Calculated properties

- HgCa2N in P63/mmc, no. 194: r2SCAN+rVV10, from the optical spectrum conduction-electron plasma energy 4.54 eV